DFT results

Crystal & Case & Functional & Remark & Result \\
\hline
Si0.5Ge0.5(100)-(2×1), with one Cl on each dimer atom & etch step (*Si)SiCl3 + *Ge-Cl → *Si-*Ge + SiCl4(g), where the two that stay were already bonded before the step (SiCl4 leaving, with a neighbour's Cl; once the site has reacted with 2 HCl), 1.22 nm² cell & rev-vdW-DF2//r2SCAN+rVV10 & not checked against measurements; includes the strain of a crowded layer; one random arrangement of the alloy & reaction energy (to the adsorbed products, before desorption) 0.15 eV \\
the aqueous cleavage of the Si-N bond of Si(NH2)3-NHSiH3 (a cluster model of silicon nitride) by H2F3⁻ & 3 further explicit waters, etchant at 1 mol/L, associative path & B3LYP-D4/C-PCM & this method missed its lab check; probably overstates the barrier, as another protonated group would leave first; ωB97M-V's Si-N barriers are far below those from measured etch rates & Gibbs energy rise at 25 °C (between the two points that set ωB97M-V's barrier) 32.5 kJ/mol \\